crystal  case  method  remark  isotropic ¹³C hyperfine coupling a [MHz]  axial ¹³C hyperfine coupling b (A∥ = a + 2b) [MHz]
4H-SiC  O–H defect pair (O_C–H_i), 4H polytype, charge 0, spin 1/2, on the quasi-cubic site of C, about C1 symmetry, nucleus: C with 4 Si at 1.88 to 1.89 Å, 4.66 Å from the atom with the most spin  r²SCAN on HSE06 geometries  this charge is never the stable one; rough, as it's sensitive to the k-mesh; in a test radical the isotropic part was over 25% off the all-electron value  16.9  1.34